First-principles data

We ran GGA-PBEsol on Ge₃S₂Se₂Sn₂Te [Cm] (remark: doubtful: the cell and its end members may not have kept one structure) and found that its ΔE_mix vs. Cm Sn₂Ge₃Se₂Te₃ and Cm Sn₂Ge₃Se₂S₃ is 4.917 meV per atom.
When Ge₃SSe₂Sn₂Te₂ [Cm] is calculated with MS1 (remark: doubtful: it includes the strain energy of another functional's geometry), the ΔE_mix vs. Cm Sn₂Ge₃Se₂Te₃ and Cm Sn₂Ge₃Se₂S₃ is 21.56 meV per atom.